Calculated properties

With transition-state theory on rev-vdW-DF2//r2SCAN+rVV10, we obtain for the reaction SiH2* → SiH* + H* (decomposition of an adsorbed fragment; the group's H moves to a surface Si atom that is bonded to its site) bridging neighbouring atoms of two dimers in one row (Ge and Ge) on Si(001)-(2×1), bare except at the reaction site (surface supercell of 2.36 nm²) (remark: r2SCAN+rVV10 missed its lab check on barriers; a state with two lone dangling bonds may have a lower, spin-polarized form) a log10 of the rate constant of crossing the barrier in s⁻¹ (400 °C) of 8.0, a log10 of the rate constant of crossing the barrier in s⁻¹ (600 °C) of 9.2, a log10 of the rate constant of crossing the barrier in s⁻¹ (800 °C) of 9.9 and a log10 of the rate constant of crossing the barrier in s⁻¹ (1000 °C) of 10.4.
Calculations on the reaction O-InMe2* + O3 → O-InMe(OOOMe)* (oxidant's insertion; following O-H* + InMe3 → O-InMe2* + CH4; the grafted In is bonded to one O and one OH of the surface) on α-cristobalite SiO2(101) with 4.9 single silanols per nm² (1.63 nm² cell) with transition-state theory on HSE06-D3(BJ)//r2SCAN+rVV10 (remark: not checked against measurements; one determinant describes ozone poorly; the surface has already gained unpaired spins) yield a log10 of the rate constant of crossing the barrier in s⁻¹ (from the adsorbed state, 100 °C) of 11.6, a log10 of the rate constant of crossing the barrier in s⁻¹ (from the adsorbed state, 200 °C) of 11.8, a log10 of the rate constant of crossing the barrier in s⁻¹ (from the adsorbed state, 300 °C) of 12.0 and a log10 of the rate constant of crossing the barrier in s⁻¹ (from the adsorbed state, 400 °C) of 12.1.
Calculations on the reaction 2 N (adatoms) → N2(g) (desorption of a group V dimer) at two adatoms in neighbouring hollows (bare N and bare N) on clean GaN(0001) with N adatoms, strained by +3.0% in its plane (not counting the cost of moving one adatom there from the 2×2 pattern, 1.11 nm² cell) with transition-state theory on HSE06-D3(BJ)//r2SCAN+rVV10 (remark: not checked against measurements; a spin crossing wasn't calculated; the surface rearranged as it relaxed) yield a log10 of the rate constant of crossing the barrier in s⁻¹ (700 °C) of -3.0, a log10 of the rate constant of crossing the barrier in s⁻¹ (900 °C) of -0.1 and a log10 of the rate constant of crossing the barrier in s⁻¹ (1100 °C) of 1.9.
Calculations on the reaction Ge2H6(g) → Ge2H5* + H* (dissociative adsorption) at two neighbouring top atoms (bare Si and bare Si) on otherwise H-terminated Si(111) (surface supercell of 1.15 nm²) with transition-state theory on rev-vdW-DF2//r2SCAN+rVV10 (remark: r2SCAN+rVV10 missed its lab check on barriers) yield a log10 of the rate constant of crossing the barrier in s⁻¹ (from the adsorbed state, 1000 °C) of 11.8.
Calculations on the reaction H* + H* → H2(g) (recombinative desorption) at the two atoms of one dimer (Si-H and Si-H) on hydrogen-passivated silicon (001) 2×1 surface with one buried Sb atom just under the reaction site (surface supercell of 2.36 nm²) with transition-state theory on r2SCAN+rVV10 (remark: this method missed its lab check on barriers; its electronic state is in doubt) yield a log10 of the rate constant of crossing the barrier in s⁻¹ (400 °C) of -2.2, a log10 of the rate constant of crossing the barrier in s⁻¹ (600 °C) of 1.5, a log10 of the rate constant of crossing the barrier in s⁻¹ (800 °C) of 3.8 and a log10 of the rate constant of crossing the barrier in s⁻¹ (1000 °C) of 5.4.
Calculations on the reaction NH2* + H2S → SH* + NH3 (surface group's replacement) on β-Si3N4(10-10) with 4.5 NH2 and 4.5 NH per nm² (1.32 nm² cell) with transition-state theory on r2SCAN+rVV10 (remark: not checked against measurements) yield a log10 of the rate constant of crossing the barrier in s⁻¹ (from an intermediate, 300 °C) of 3.1 and a log10 of the rate constant of crossing the barrier in s⁻¹ (from an intermediate, 400 °C) of 4.5.
With transition-state theory on r2SCAN+rVV10, we obtain for the reaction Ga (adatom) + Al (top layer) → Ga (top layer) + Al (adatom) (an adatom's exchange into the top layer) on clean AlN(11-20) (1.07 nm² cell) (remark: not checked against measurements) a log10 of the rate constant of crossing the barrier in s⁻¹ (1100 °C) of 2.5, a log10 of the rate constant of crossing the barrier in s⁻¹ (1350 °C) of 4.1 and a log10 of the rate constant of crossing the barrier in s⁻¹ (1600 °C) of 5.2.
Calculations on the reaction AsH3(g) → AsH2* + H* (dissociative adsorption) at the two atoms of one dimer (bare Si and bare Si) on clean Si(001)-2×1, with one Ga atom just under the site (2.36 nm² cell) with transition-state theory on rev-vdW-DF2//r2SCAN+rVV10 (remark: r2SCAN+rVV10 missed its lab check on barriers; the adsorbed state is at another site) yield a log10 of the rate constant of crossing the barrier in s⁻¹ (from the adsorbed state, 400 °C) of 8.6, a log10 of the rate constant of crossing the barrier in s⁻¹ (from the adsorbed state, 600 °C) of 9.5, a log10 of the rate constant of crossing the barrier in s⁻¹ (from the adsorbed state, 800 °C) of 10.1 and a log10 of the rate constant of crossing the barrier in s⁻¹ (from the adsorbed state, 1000 °C) of 10.5.
Calculations on the reaction O-H* + MoO2Cl2 → O-MoO2Cl* + HCl (first ligand exchange) on GaAs(110), with one OH on each top Ga and one H on each top As (1.35 nm² cell) with transition-state theory on HSE06-D3(BJ)//r2SCAN+rVV10 (remark: r2SCAN+rVV10 missed its lab check on barriers; the products lie above the transition state) yield a log10 of the rate constant of crossing the barrier in s⁻¹ (from the adsorbed state, 100 °C) of 5.6, a log10 of the rate constant of crossing the barrier in s⁻¹ (from the adsorbed state, 200 °C) of 7.1, a log10 of the rate constant of crossing the barrier in s⁻¹ (from the adsorbed state, 300 °C) of 8.2 and a log10 of the rate constant of crossing the barrier in s⁻¹ (from the adsorbed state, 400 °C) of 8.9.
Calculations on the reaction H* + H* → H2(g) (recombinative desorption; both atoms leave one Ge atom) with both atoms from the first of two neighbouring top atoms that aren't dimerised (GeH-H and GeH-H) on H-terminated Ge(001)-(2×1) under +1.5% in-plane strain (surface supercell of 2.64 nm²) with transition-state theory on ωB97M-V//r2SCAN+rVV10 with a CCSD(T) cluster correction (remark: r2SCAN+rVV10 missed its lab check on barriers) yield a log10 of the rate constant of crossing the barrier in s⁻¹ (300 °C) of -1.8, a log10 of the rate constant of crossing the barrier in s⁻¹ (400 °C) of 0.5 and a log10 of the rate constant of crossing the barrier in s⁻¹ (500 °C) of 2.2.
With transition-state theory on HSE06-D3(BJ)//r2SCAN+rVV10, we obtain for the ligand transfer O* + Hacac → O-H* + acac*, which hands acac to a top Ti atom (originally bonded to 5 O) on bare TiO2 anatase (101) (cell area 1.55 nm²) (remark: not checked against measurements; a lower path may exist) a log10 of the rate constant of crossing the barrier in s⁻¹ (from the adsorbed state, 150 °C) of 8.3, a log10 of the rate constant of crossing the barrier in s⁻¹ (from the adsorbed state, 250 °C) of 9.2 and a log10 of the rate constant of crossing the barrier in s⁻¹ (from the adsorbed state, 350 °C) of 9.9.
With transition-state theory on r2SCAN+rVV10, we obtain for the reaction O-W(NtBu)2(NMe2)* + H2O → O-W(NtBu)2(OH)* + HNMe2 (co-reactant's ligand exchange; following O-H* + W(NtBu)2(NMe2)2 → O-W(NtBu)2(NMe2)* + HNMe2; the grafted W is bonded to one O and one OH of the surface) on amorphous InGaZnO4 with 6.9×10¹⁴ OH/cm² (surface supercell of 1.16 nm²) (remark: this method missed its lab check on barriers; a higher saddle may lie on the way; one patch of a glass that a learned potential made) a log10 of the rate constant of crossing the barrier in s⁻¹ (from the adsorbed state, 400 °C) of 4.4.
With transition-state theory on rev-vdW-DF2//r2SCAN+rVV10, we obtain for the reaction C5H5* + H* → CpH (ligand's removal by adsorbed hydrogen; following CpH → C5H5* + H*) on Ir(111) clean surface (surface supercell of 1.02 nm²) (remark: not checked against measurements; the products lie above the transition state) a log10 of the rate constant of crossing the barrier in s⁻¹ (100 °C) of 1.4, a log10 of the rate constant of crossing the barrier in s⁻¹ (200 °C) of 3.8, a log10 of the rate constant of crossing the barrier in s⁻¹ (300 °C) of 5.4 and a log10 of the rate constant of crossing the barrier in s⁻¹ (400 °C) of 6.5.
With transition-state theory on ωB97M-V//r2SCAN+rVV10, we obtain for the reaction NH3(g) → NH2* + H* (dissociative adsorption; NH2 goes to the Al adatom and H to the N rest atom) at an adatom and the nearest rest atom (bare Al and bare N) on clean AlN(000-1) surface with aluminum adatoms in a (2×2) arrangement (surface supercell of 1.00 nm²) (remark: r2SCAN+rVV10 missed its lab check on barriers) a log10 of the rate constant of crossing the barrier in s⁻¹ (from the adsorbed state, 1100 °C) of 10.2, a log10 of the rate constant of crossing the barrier in s⁻¹ (from the adsorbed state, 1350 °C) of 10.5 and a log10 of the rate constant of crossing the barrier in s⁻¹ (from the adsorbed state, 1600 °C) of 10.6.
With transition-state theory on RPBE//r2SCAN+rVV10, we obtain for the etch step *ReCl4 + *Cl → ReCl5(g) (the Re is an adatom, and takes Cl from the terrace) on Re(0001) at a terrace loading of 3.8 Cl/nm² (cell area 1.05 nm²) (remark: not checked against measurements; a higher saddle may lie on the way; the products lie above the transition state) a log10 of the rate constant of crossing the barrier in s⁻¹ (25 °C) of 6.4, a log10 of the rate constant of crossing the barrier in s⁻¹ (250 °C) of 9.1 and a log10 of the rate constant of crossing the barrier in s⁻¹ (600 °C) of 10.4.
Calculations on the reaction O-H* + MoO2Cl2 → O-MoO2Cl* + HCl (first ligand exchange) on 4H-SiC(0001), with one OH on each top Si atom (surface supercell of 0.98 nm²) with transition-state theory on HSE06-D3(BJ)//r2SCAN+rVV10 with a ωB97M-V cluster correction (remark: r2SCAN+rVV10 missed its lab check on barriers; a higher saddle may lie on the way; on the hexagonally stacked one of this polytype's two terraces) yield a log10 of the rate constant of crossing the barrier in s⁻¹ (from the adsorbed state, 300 °C) of 4.9 and a log10 of the rate constant of crossing the barrier in s⁻¹ (from the adsorbed state, 400 °C) of 5.7.
Calculations on the reaction O-H* + O-Hf(OMe)3* → (O)2Hf(OMe)2* + MeOH (later ligand exchange; following O-H* + Hf(OMe)4 → O-Hf(OMe)3* + MeOH; the grafted Hf is bonded to two O of the surface) on hydroxylated monoclinic HfO2(-111), with 2.3 terminal OH and 2.3 bridging OH per nm² (1.31 nm² cell) with transition-state theory on ωB97M-V//r2SCAN+rVV10 (remark: r2SCAN+rVV10 missed its lab check on barriers; the products lie above the transition state) yield a log10 of the rate constant of crossing the barrier in s⁻¹ (100 °C) of -14.4, a log10 of the rate constant of crossing the barrier in s⁻¹ (200 °C) of -8.8, a log10 of the rate constant of crossing the barrier in s⁻¹ (300 °C) of -5.2 and a log10 of the rate constant of crossing the barrier in s⁻¹ (400 °C) of -2.7.
Calculations on the etch step *PtBr + *Br → PtBr2(g) (the Pt is an adatom, and takes Br from the terrace) on Pt(111) at a terrace loading of 3.7 Br/nm² (cell area 1.07 nm²) with transition-state theory on r2SCAN+rVV10 (remark: not checked against measurements; its electronic state is in doubt; other bonds change too; the products lie above the transition state; the saddle may be that of another motion) yield a log10 of the rate constant of crossing the barrier in s⁻¹ (25 °C) of 10.6, a log10 of the rate constant of crossing the barrier in s⁻¹ (250 °C) of 11.4 and a log10 of the rate constant of crossing the barrier in s⁻¹ (600 °C) of 11.8.
Calculations on the reaction GaCH3(g) + H* → GaH(CH3)* (insertion in a surface bond) at a surface In atom on InN(0001) with adsorbed H (fractional H surface coverage 0.75, slab supercell with 1.30 nm² surface area per side) with transition-state theory on r2SCAN+rVV10 (remark: not checked against measurements) yield a log10 of the rate constant of crossing the barrier in s⁻¹ (from the adsorbed state, 400 °C) of 5.7, a log10 of the rate constant of crossing the barrier in s⁻¹ (from the adsorbed state, 550 °C) of 7.0 and a log10 of the rate constant of crossing the barrier in s⁻¹ (from the adsorbed state, 700 °C) of 7.9.
Calculations on the reaction SiH3(NiPr2) → SiH3* + NiPr2* (dissociative adsorption) on Mo(110) clean surface (surface supercell of 1.12 nm²) with transition-state theory on r2SCAN+rVV10 (remark: this method missed its lab check on barriers; a lower path may exist) yield a log10 of the rate constant of crossing the barrier in s⁻¹ (from the adsorbed state, 100 °C) of 7.6, a log10 of the rate constant of crossing the barrier in s⁻¹ (from the adsorbed state, 200 °C) of 8.8, a log10 of the rate constant of crossing the barrier in s⁻¹ (from the adsorbed state, 300 °C) of 9.5 and a log10 of the rate constant of crossing the barrier in s⁻¹ (from the adsorbed state, 400 °C) of 10.1.
Calculations on the reaction Sb (second layer) + Ge (top layer) → Sb (top layer) + Ge (second layer) (direct exchange between the top two layers; the two bonded atoms swap places directly, with no adatom or vacancy to help) on clean germanium (001) surface with a 2×1 reconstruction (surface supercell of 2.56 nm²) with transition-state theory on rev-vdW-DF2//r2SCAN+rVV10 (remark: not checked against measurements; a bare dimer is flat rather than buckled in some state; the reference surface relaxed to a lower form) yield a log10 of the rate constant of crossing the barrier in s⁻¹ (300 °C) of 6.0, a log10 of the rate constant of crossing the barrier in s⁻¹ (400 °C) of 7.1 and a log10 of the rate constant of crossing the barrier in s⁻¹ (500 °C) of 7.9.
With transition-state theory on rev-vdW-DF2//r2SCAN+rVV10, we obtain for the ligand transfer F* + AlCl(CH3)2 → CH3* + AlFCl(CH3), which hands CH3 to a top Al atom (originally bonded to 4 F and 2 O) on amorphous AlOF (1.39 nm² cell) (remark: r2SCAN+rVV10 missed its lab check on barriers; a higher saddle may lie on the way; a lower path may exist; one site of one small amorphous model; other bonds change too; the barrier may be largely the molecule's release from another site; the products lie above the transition state; the starting site has a lower form) a log10 of the rate constant of crossing the barrier in s⁻¹ (from the adsorbed state, 150 °C) of -14.6, a log10 of the rate constant of crossing the barrier in s⁻¹ (from the adsorbed state, 250 °C) of -9.6 and a log10 of the rate constant of crossing the barrier in s⁻¹ (from the adsorbed state, 350 °C) of -6.2.